## zinc blende gallium phosphide (F-43m, No. 216), Cd-N pair (Cd_Ga–N_P), charge -1, atom: N with 3 Ga at 1.99 Å and 1 Cd at 2.31 Å, part of the defect
HSE06 ΔSCF on r²SCAN geometries results
remark: such values missed their lab check; one k-point can split like atoms by about 0.3 eV
core-level N 1s binding-energy shift (relative to N on P's site at charge 0): -0.84 eV

## the reaction Ni(CO)2* → Ni(CO)* + CO* on Al-terminated NiAl(100)
r²SCAN+rVV10//rev-vdW-DF2 results
remark: this method puts whole depositions too far uphill
reaction energy (each species adsorbed separately): -0.20 eV

## the reaction H2* + Cl* → HCl* + H* on Al-terminated Al3Ti(110) precovered with 11.4 Cl per nm², 1.4 nm² cell
rev-vdW-DF2 results
remark: not checked against measurements; the surface itself rearranges; an adsorbed state may be short-lived; the layer rearranges into a lower form than its reference; the layer has a lower arrangement that the search missed; may include a further rebuilding of the surface
reaction energy (each species adsorbed separately): 0.24 eV

## clean RuO2(110) slab, etch step *OH + *OH → *O + H2O(g) (H2O forming from OH and a neighbouring OH; once the site has reacted with 2 HBr), periodic surface cell, 1.18 nm² in area
RPBE//r²SCAN+rVV10 results
remark: not checked against measurements; a better way to the gas may need less; its electronic state is in doubt; r2SCAN+rVV10's magnetism here may be an artefact; the initial surface may have a lower form
overall barrier (largest rise from any state to a later one, desorption included): 1.92 eV